Calculations on Al2 Ga1 In1 O6 in R3 with revPBE yield a ΔE_mix vs. R32 InAlO₃ and R32 GaAlO₃ of 4.337 meV/atom.